Calculated properties

| Crystal | Case | Method | Work function after adsorption [eV] |
|---|---|---|---|
| Ru(0001), with a quarter layer of O in hcp hollows (2×2) | intact adsorbed AlCl3, coverage 0.99 per nm² | r²SCAN on r²SCAN+rVV10 geometries | 5.91 |